## α-Al2O3 (R-3c, No. 167), Cu-for-Al substitution, charge +1, spin 1/2, about C1 symmetry, nucleus: O with 3 Al at 1.85 to 1.97 Å and 1 Cu at 1.94 Å, 1.94 Å from the atom with the most spin
r2SCAN on HSE06 geometries results
remark: in a test radical the isotropic part was over 25% off the all-electron value
a_iso(¹⁷O): -49.2 MHz
¹⁷O axial hyperfine parameter b with A∥ = a + 2b: -26.4 MHz

## amorphous HfO2, one Ar atom, at one cell's lowest site, centred 0.94 Å from the nearest atom of the undisturbed glass, closest contact Ar to O 2.66 Å
rev-vdW-DF2 on r2SCAN+rVV10 geometries results
remark: not checked against measurements; a learned potential made the glass; bonds of the glass change
incorporation energy E_inc (free-gas reference, negative means bound): 2.35 eV

## α-quartz O2Si, C-for-Si substitution, charge -1, spin 1/2, about C1 symmetry, nucleus: Si with 4 O at 1.61 to 1.63 Å, 2.65 Å from the atom with the most spin
PBEsol on HSE06 geometries results
remark: this charge is never the stable one; the isotropic part lacks core polarization
isotropic HFCC of ²⁹Si: -22.2 MHz
anisotropic ²⁹Si hyperfine constant b (A∥ = a + 2b): -2.31 MHz

## the gas-phase dissociative electron attachment e⁻ + CNMe → CH2NC + H⁻, parent molecule: methyl isocyanide
PBE0-D3(BJ)//ωB97X-D3(BJ) results
remark: not checked against measurements
thermochemical threshold at 0 K: 3.27 eV

## amorphous indium gallium oxide with an atomic In:Ga ratio of 3:1, In atom (bonded to 6 O; 3.95 Å from the defect) at an O vacancy (charge +2; the missing O was bonded to 2 In and 1 Ga; nearest metals In at 2.1 Å, Ga at 2.4 Å, In at 2.8 Å, In at 3.1 Å and In at 3.5 Å)
LAK on r2SCAN geometries results
remark: such values missed their lab check, which had only other elements; a learned potential made the glass; includes a lasting rearrangement of the glass; the sign means little, as η is near 1
¹¹⁵In NQCC (C_Q): -155 MHz

## [MoCl4(H2O)2] + Cl⁻ = [MoCl5(H2O)]⁻ + H2O in water
ωB97M-V/SMD//B3LYP-D4 with 12 explicit outer waters results
remark: this method missed its lab check; the method's mean absolute error on like measurements is 1.8 log units
binding constant expressed as log10 K at 25 °C: -2.6
standard Gibbs free energy of reaction at 25 °C: 14.8 kJ/mol

## amorphous indium zinc oxide with an atomic In:Zn ratio of 1:1, In atom (bonded to 5 O at 2.04 to 2.26 Å), quenched sample no. 4, free of defects
DFT (r2SCAN) results
remark: such values missed their lab check, which had only other elements; a learned potential made the glass
¹¹⁵In NQCC (C_Q): 115 MHz
η_Q: 0.70

## gaseous GeCl2(OiPr), name: dichloro(isopropoxo)germanium
binary-encounter-Bethe (BEB) theory on Hartree-Fock orbitals with an ωB97M-V threshold results
remark: not checked against measurements
total ionization cross section at an incident electron energy of 10 eV: 0.0979 Å²
total ionization cross section at an incident electron energy of 12 eV: 0.291 Å²
total ionization cross section at an incident electron energy of 15 eV: 1.61 Å²
total ionization cross section at an incident electron energy of 20 eV: 5.57 Å²
total ionization cross section at an incident electron energy of 30 eV: 11.5 Å²
total ionization cross section at an incident electron energy of 50 eV: 16.6 Å²